Computed values

DFT-r2SCAN run on Ga2Ag2Ca (space group P4/nmm) finished: interband ε2 (3 eV) = 3.7, interband ε2 (5 eV) = 4.9